Computed values

formula; symmetry; case; functional; theoretical bandgap energy [eV]; expt.
rock salt barium sulfide; No. 225; (110) surface plane, 15.7 Å film; HSE; 2.55; bulk BaS (rock salt, Fm-3m): band gap = 3.8 eV (indirect)
CaHgP; P-62m; -; revPBE+D3(BJ); 0.00; -
GaIn3SSe3; No. 8; -; HSEsol; 1.15; -
As4S3Se3; Cm; -; PBE+D3(BJ); 0.76; As4S3Se3 (amorphous): optical gap = 2.0 eV
PbCdSSe; P63mc; (10-10) surface, 3.6 Å film; HSE06@PBE; 2.09; -
ruthenium aluminide; -; (110) thin film, about 8 Å thick, with Si for the outermost Al; GGA-PBE; 0.00; -
N2ScY; No. 123; (110) surface plane, 11.7 Å film; GGA-PBEsol; 0.00; -
magnesium zirconate; No. 161; -; GGA-PBE; 4.73; -